Formula & Symmetry & Functional & Result \\
\hline
O$_{19}$Sr$_7$W$_4$ & C2/m, no. 12 & r²SCAN & occupation n_5d per W atom 3.1; DOS-weighted average of E − E$_{VBM}$ over occupied W 5d states -4.20 eV; occupation n_2p per O atom 5.0; DOS-weighted average of E − E$_{VBM}$ over occupied O 2p states -2.18 eV \\
GdO$_6$Pb$_2$Sb & C2/m, no. 12 & r²SCAN & occupation n_4f per Gd atom 7.1; DOS-weighted average of E − E$_{VBM}$ over occupied Gd 4f states -2.41 eV; occupation n_5s per Sb atom 0.7; DOS-weighted average of E − E$_{VBM}$ over occupied Sb 5s states -7.80 eV; occupation n_5p per Sb atom 1.1; DOS-weighted average of E − E$_{VBM}$ over occupied Sb 5p states -4.56 eV \\
InNiTe$_3$Zr & P2$_1$/m, no. 11 & r2SCAN+rVV10 & occupation n_3d per Ni atom 8.9; centroid of the occupied Ni 3d PDOS (E$_F$ = 0) -1.60 eV; occupation n_5s per In atom 1.8; centroid of the occupied In 5s PDOS (E$_F$ = 0) -3.94 eV; occupation n_5p per In atom 1.2; occupation n_4d per Zr atom 3.0 \\
AlHfZn$_2$Zr & Amm2, no. 38 & r²SCAN & occupation n_5d per Hf atom 3.5; centroid of the occupied Hf 5d PDOS (E$_F$ = 0) -1.91 eV; occupation n_4d per Zr atom 3.4; centroid of the occupied Zr 4d PDOS (E$_F$ = 0) -1.71 eV; occupation n_3d per Zn atom 9.9; centroid of the occupied Zn 3d PDOS (E$_F$ = 0) -7.35 eV \\
Ag$_4$BaCa$_2$Sr & R$\bar{3}$m, no. 166 & r²SCAN & occupation n_5p per Ba atom 6.0; centroid of the occupied Ba 5p PDOS (E$_F$ = 0) -13.94 eV; occupation n_4d per Ag atom 9.9; centroid of the occupied Ag 4d PDOS (E$_F$ = 0) -4.92 eV \\
Ba$_2$Pd$_3$PtSb$_4$ & P$\bar{4}$m2, no. 115 & r²SCAN & occupation n_5s per Sb atom 1.7; centroid of the occupied Sb 5s PDOS (E$_F$ = 0) -9.56 eV; occupation n_5p per Sb atom 3.7; centroid of the occupied Sb 5p PDOS (E$_F$ = 0) -3.22 eV \\
BaIn$_6$O$_{12}$Sr$_2$ & P$\bar{6}$, no. 174 & r²SCAN & occupation n_2p per O atom 5.0; DOS-weighted average of E − E$_{VBM}$ over occupied O 2p states -1.48 eV \\
CsRe3Se4Br2 & P21/c & r2SCAN+rVV10 & occupation n_5p per Cs atom 6.0; DOS-weighted average of E − E$_{VBM}$ over occupied Cs 5p states -7.78 eV; occupation n_5d per Re atom 5.6; DOS-weighted average of E − E$_{VBM}$ over occupied Re 5d states -2.97 eV; occupation n_4p per Se atom 4.4; DOS-weighted average of E − E$_{VBM}$ over occupied Se 4p states -2.88 eV \\
Ir$_3$Te$_8$ & R$\bar{3}$, no. 148 & r2SCAN+rVV10 & occupation n_5d per Ir atom 8.0; centroid of the occupied Ir 5d PDOS (E$_F$ = 0) -3.56 eV; occupation n_5s per Te atom 1.9; centroid of the occupied Te 5s PDOS (E$_F$ = 0) -12.31 eV; occupation n_5p per Te atom 4.0; centroid of the occupied Te 5p PDOS (E$_F$ = 0) -4.25 eV \\
Ag3Zn2Ga6 & R-3m & r²SCAN & occupation n_4d per Ag atom 9.8; centroid of the occupied Ag 4d PDOS (E$_F$ = 0) -5.27 eV; occupation n_3d per Zn atom 9.9; centroid of the occupied Zn 3d PDOS (E$_F$ = 0) -7.92 eV; occupation n_4s per Ga atom 1.3; centroid of the occupied Ga 4s PDOS (E$_F$ = 0) -5.95 eV \\
Ce$_2$O$_2$Se$_2$V & C2/m, no. 12 & r²SCAN & occupation n_5d per Ce atom 1.3; DOS-weighted average of E − E$_{VBM}$ over occupied Ce 5d states -4.77 eV; occupation n_4f per Ce atom 1.2; DOS-weighted average of E − E$_{VBM}$ over occupied Ce 4f states -0.42 eV; occupation n_3d per V atom 3.6; DOS-weighted average of E − E$_{VBM}$ over occupied V 3d states -1.44 eV \\
Ba$_2$F$_{11}$RbV$_2$ & I4/mmm, no. 139 & r2SCAN+U & occupation n_2p per F atom 5.7; DOS-weighted average of E − E$_{VBM}$ over occupied F 2p states -4.69 eV \\